{"formula": "Cd2HgS3", "sg": "Imm2", "xc": "DFT (r2SCAN)", "E_form [eV per atom]": -0.59}
{"formula": "ordered Mg1.5Hg0.5Au", "sg": "P4/mmm, tetragonal", "xc": "DFT-LDA", "E_form [eV per atom]": -0.59}
{"formula": "C12H12Cl4CuN2", "sg": "P-1, triclinic", "xc": "optB88-vdW", "remark": "doubtful: it includes the strain energy of another functional's geometry", "E_form [eV per atom]": -0.23}
{"formula": "AgCuBi2O2Se2", "sg": "P-4m2, tetragonal", "xc": "DFT (PBEsol)", "E_form [eV per atom]": -0.68}
{"formula": "In5AlAs3Sb3", "sg": "Amm2, orthorhombic", "xc": "BEEF-vdW", "E_form [eV per atom]": 0.03}
{"formula": "Tl3Ga5C6", "sg": "Pm, monoclinic", "xc": "DFT (r2SCAN)", "E_form [eV per atom]": 0.98}
{"formula": "CsYS2", "sg": "R-3m", "xc": "DFT (r2SCAN)", "E_form [eV per atom]": -2.16}
{"formula": "CuAuInSn2", "sg": "P3m1", "xc": "DFT-LDA", "E_form [eV per atom]": -0.02}
{"formula": "Co5Si3", "sg": "Cmmm, orthorhombic", "xc": "optB88-vdW", "remark": "doubtful: it includes the strain energy of another functional's geometry", "E_form [eV per atom]": -0.38}
{"formula": "LuCuO2", "sg": "R-3m", "xc": "DFT (PBEsol)", "E_form [eV per atom]": -2.40}
{"formula": "Cu3Se2", "sg": "R32, rhombohedral", "xc": "DFT (r2SCAN)", "E_form [eV per atom]": -0.15, "measured": "Cu3Se2 (P-421m): formation enthalpy = -96.8 kJ/mol (298 K)"}
{"formula": "Hf4AuGeC2", "sg": "P-6m2, hexagonal", "xc": "DFT-LDA", "remark": "doubtful: it includes the strain energy of another functional's geometry", "E_form [eV per atom]": -0.85}